Computed values

Crystal & Space group & System & Theory & Remark & Result \\
\hline
LaPtGeN & P4/nmm, #129 & - & TM & - & electronic DOS in a window of about ±0.4 eV centered on the Fermi energy 0.347 states/eV per atom \\
CaMg6La & P-6m2, #187 & - & DFT-PBEsol & - & electronic DOS in a window of about ±0.4 eV centered on the Fermi energy 0.761 states/eV per atom \\
Nb3MoRu2 & P4/mmm, #123 & neutral antisite niobium on the ruthenium sublattice (NbRu), supercell of 24 atoms & SCAN & - & electronic DOS in a window of about ±0.4 eV centered on the Fermi energy 0.577 states/eV per atom \\
ScRhGa5 & P4/mmm, #123 & rhodium-site nickel (NiRh), 1 out of 4 & r²SCAN+rVV10 & - & electronic DOS in a window of about ±0.4 eV centered on the Fermi energy 0.278 states/eV per atom \\
HfTi3Al2C2 & P3m1, #156 & neutral titanium monovacancy (VTi) (site 1 of 3), supercell of 32 atoms & DFT-PBEsol & - & electronic DOS in a window of about ±0.4 eV centered on the Fermi energy 0.541 states/eV per atom \\
Ba2TiTaO6 & Fm-3m & - & MN12-L & doubtful & electronic DOS in a window of about ±0.4 eV centered on the Fermi energy 0.226 states/eV per atom \\
Pu3Al & P4mm, #99 & aluminum-site gallium (GaAl), 1 out of 8 & DFT-r2SCAN & - & electronic DOS in a window of about ±0.4 eV centered on the Fermi energy 1.344 states/eV per atom; net magnetic moment of the simulation cell (spin only) 0.018 Bohr magnetons; max. atomic spin moment m_s 4.498 Bohr magnetons \\
Sr5Ge3 & I4/mcm, #140 & germanium-site silicon (SiGe) (8-fold site), 1 out of 12 & rev-vdW-DF2 & - & electronic DOS in a window of about ±0.4 eV centered on the Fermi energy 0.543 states/eV per atom \\